Simulation summary

* BaSrI4 (I41/amd): HSEsol net magnetization 0.00 Bohr magnetons per atom
* C15b ZrNi$_{5}$: r2SCAN net magnetization 0.26 Bohr magnetons per atom
* CrMnGaC (R3m): r2SCAN net magnetization 1.21 Bohr magnetons per atom
* K$_{2}$CrSe$_{2}$ (Cmcm): PBE net magnetization 0.00 Bohr magnetons per atom
* Ti$_{4}$NiAl$_{8}$ (Cmmm): r2SCAN net magnetization 0.00 Bohr magnetons per atom
* CoB$_{2}$O$_{3}$F$_{2}$ (Cm): r²SCAN+U net magnetization 0.00 Bohr magnetons per atom
* Ba$_{2}$VO$_{4}$ (I4/mmm): HSE06 net magnetization 0.00 Bohr magnetons per atom
* Ba4Fe4O11 (Amm2): r²SCAN+U net magnetization 0.00 Bohr magnetons per atom